First-principles data

regular Ge-Ge bond with 2 added H atoms near the GeO2/Ge(001) interface, model 2, 0.0 Å from interface 1 on the Ge side by TASK (remark: one site in one model; one charge is only metastable; the passivant doesn't stay bonded at the defect; the defect moves or rebonds away from this site; the same calculation in HSE06 missed its lab check) -> ε(+2/+1) − E_VBM, Ge -0.03 eV, ε(+2/0) − E_VBM, Ge -0.50 eV, ε(+1/0) − E_VBM, Ge -0.96 eV
missing O atom near the interface of an Al2O3 film on Ge(001), 0.4 Å into amorphous Al2O3 from interface 1, the upper Ge(001) face against Al2O3 by HISS (remark: one site in one model; one charge is only metastable; includes a wider rearrangement of the stack; the carrier is trapped on other atoms nearby; its rebonding leaves an atom further out short of a bond; the same calculation in HSE06 missed its lab check) -> ε(0/-1) − E_VBM, Ge 1.72 eV, ε(0/-2) − E_VBM, Ge 1.25 eV